First-principles data

DFT (PBEsol) gives tetragonal AgO (under biaxial strain of +1.5% in the (100) plane) an E_strained − E_unstrained of 1.092 meV per atom and a mean in-plane stress (negative in compression) of 1.034 GPa.
PET-OMAD-S (machine-learned potential) predicts that CaF2-type CoSi₂ (ε_[111] = +1%, uniaxial) has an E_strained − E_unstrained of 0.898 meV per atom and a σ_uniaxial (tensile > 0) of 2.416 GPa.
Tersoff (force field) gives Ge₂Si₃ (space group Imm2) (ε_[001] = +1%, uniaxial) an E_strained − E_unstrained of 0.680 meV per atom and a σ_uniaxial (tensile > 0) of 1.037 GPa.
r2SCAN meta-GGA predicts that a two-dimensional (2D) nanosheet of AgBiPCl (biaxially strained in plane by -1%) has an E_strained − E_unstrained of 1.425 meV per atom and an average in-plane stress σ2D (+ tensile, − compressive) of -0.583 N/m.
PBE+D3 gives InAlN₂ (space group P3m1) (under biaxial strain of +0.5% in the (0001) plane) an E_strained − E_unstrained of 0.528 meV per atom and a mean in-plane stress (negative in compression) of 1.524 GPa.
DFT (PBEsol) gives Rb₂CsScF₆ (space group I4/m) (under biaxial strain of -2.4% in the (110) plane) an E_strained − E_unstrained of 6.066 meV per atom and a mean in-plane stress (negative in compression) of -1.824 GPa.
GFN1-xTB (tight binding) predicts that SnGe₃ (space group P3m1) (ε_[0001] = -2.4%, uniaxial) has an E_strained − E_unstrained of 4.519 meV per atom and a σ_uniaxial (tensile > 0) of -2.376 GPa.
Tersoff (force field) predicts that wurtzite GaN (space group P63mc) (+1% biaxial strain in the (0001) plane) has an E_strained − E_unstrained of 2.970 meV per atom and a mean in-plane stress (negative in compression) of 4.125 GPa.
PET-OMAD-S (machine-learned potential) predicts that Ir₂Pt₂GeSi₃ (space group Pm) (ε_[100] = +2%, uniaxial) has an E_strained − E_unstrained of 4.569 meV per atom and a σ_uniaxial (tensile > 0) of 4.694 GPa.
SevenNet-l3i5 (machine-learned potential) gives wolframite-type ScTaO₄ (ε_[001] = -1.5%, uniaxial) an E_strained − E_unstrained of 1.682 meV per atom and a σ_uniaxial (tensile > 0) of -2.971 GPa.
vdW-DF-cx gives HfSeTe (space group P2/m) (ε_[100] = +1.2%, uniaxial) an E_strained − E_unstrained of 0.624 meV per atom and a σ_uniaxial (tensile > 0) of 0.496 GPa.
DFT (PBE) predicts that V₂Se₈I (space group I422) (ε_[110] = +1.5%, uniaxial) has an E_strained − E_unstrained of 0.232 meV per atom and a σ_uniaxial (tensile > 0) of 0.247 GPa.
DFT (PBEsol) predicts that Sr₂ZnN₂ (space group I4/mmm) (under biaxial strain of -1% in the (001) plane) has an E_strained − E_unstrained of 2.032 meV per atom and a mean in-plane stress (negative in compression) of -1.551 GPa.
PBE+D3(BJ) gives InN (under biaxial strain of -4.5% in the (10-10) plane) an E_strained − E_unstrained of 42.52 meV per atom and a mean in-plane stress (negative in compression) of -9.507 GPa.
PET-OMAD-S (machine-learned potential) predicts that Hf₂NbTa₂C₅ (space group Imm2) (+1.5% [100]/[001] shear strain) has an E_strained − E_unstrained of 1.950 meV per atom and a shear stress of 3.651 GPa.
DFT (PBE) predicts that SnSi₂O₆ (space group C2) (ε_[100] = -1.5%, uniaxial) has an E_strained − E_unstrained of 0.579 meV per atom and a σ_uniaxial (tensile > 0) of -0.632 GPa.